isolated slab with 7 metal-atom layers built from bulk ferroelectric Pca21 ZrO2 in the (011) orientation, polar axis along c, clean surfaces
functional: r²SCAN+rVV10
remark: not checked against measurements; it may have no barrier to the lower form; only metastable
average Bader charge on the cations of cation plane 7, counting from the surface with positive polarization charge: 2.62 e

isolated slab with 8 metal-atom layers built from bulk ferroelectric Pca21 Hf0.5Zr0.5O2 in the (011) orientation, polar axis ∥ c, alternating Hf/Zr planes, 1 × (O → 2 F) per face per 37 Å², +/− faces from as-cut P
functional: r²SCAN+rVV10
remark: not checked against measurements; the film left that phase as it relaxed, and what it became depends on the search
average Bader charge on the cations of cation plane 7, counting from the surface with positive polarization charge: 2.68 e
average Bader charge on the cations of cation plane 8, counting from the surface with positive polarization charge: 2.65 e

isolated slab with 8 metal-atom layers built from bulk ferroelectric Pca21 HfO2 in the (101) orientation, polarization along c, 1 Cl⁻ adsorbed on the positive surface and 1 H⁺ on the negative surface per 36 Å² cell
functional: r²SCAN+rVV10
remark: not checked against measurements
average Bader charge on the cations of cation plane 7, counting from the surface with positive polarization charge: 2.66 e
average Bader charge on the cations of cation plane 8, counting from the surface with positive polarization charge: 2.60 e